Computed values

InGaZnO4 in a low-density amorphous state at 5.53 g/cm³, O atom (bonded to 1 In, 2 Ga and 1 Zn; 3.93 Å from the defect) at an O vacancy holding one H (charge -1; as H on metal; the missing O was bonded to 1 In and 2 Ga; nearest metals Ga at 1.6 Å, In at 2.3 Å, Ga at 2.6 Å, Zn at 3.5 Å and Ga at 3.5 Å) by r2SCAN (remark: not checked against measurements; a learned potential made the glass; metals trap two of the electrons, and in HSE06 such forms are almost never as stable as charge +1; includes a lasting rearrangement of the glass; without the cell's charged background, about 0.2 eV higher per unit of positive charge; with the core hole its sign may differ) => initial-state O 1s binding-energy shift (relative to its element's mean in the defect-free film) 0.04 eV, initial-state O 1s binding-energy shift (relative to the same atom without the defect) -0.36 eV